First-principles data

DFT-r2SCAN gives the interchange of one In atom and one Sc atom in AuCu3-type In₃Sc (space group Pm3̄m) (charge: 0) a swap energy ΔE_swap for two nearby atoms of 1.68 eV.
DFT-r2SCAN gives Bi and Ge on each other's sites in Bi4Ge3O12 (space group I-43d) (charge: 0) a swap energy ΔE_swap for two nearby atoms of 2.60 eV.
DFT-r2SCAN predicts that the interchange of one Te atom and one Zr atom in zirconium telluride Zr₃Te (space group P4₂/n) (charge: 0) has a swap energy ΔE_swap for two nearby atoms of 2.64 eV.
DFT-r2SCAN gives the interchange of one Ga atom and one Ru atom in gallium ruthenium oxide GaRuO₄ (space group P2₁/c) (charge: 0) a swap energy ΔE_swap for two nearby atoms of 0.36 eV.
DFT-r2SCAN gives the interchange of one Ni atom and one Pt atom in nickel platinum silicide Ni₇PtSi₈ (space group P1̄) (charge: 0) a swap energy ΔE_swap for two nearby atoms of -0.01 eV.
DFT-r2SCAN gives the interchange of one Ba atom and one Pd atom in Ba-Pd compound BaPd (space group Cmcm) (charge: 0) a swap energy ΔE_swap for two nearby atoms of 4.37 eV.